Simulation summary

GGA-PBE run on SrGeMoO6 [P312] finished: K0 = 96 GPa
PET-OMat-S (machine-learned potential) run on CoAuSi2 [Pmc21] finished: K0 = 137 GPa
PET-OMAD-S (machine-learned potential) run on orthorhombic TaTi3Si4 [No. 47] finished: K0 = 141 GPa
GGA-PBEsol run on monoclinic In3GaP4 [No. 6] finished: K0 = 70 GPa